DFT results

Task: estimate the r2SCAN result for tetragonal Ir1 K3 O4 [I4/mmm, #139].
Answer: volume per atom 17.6 Å3/atom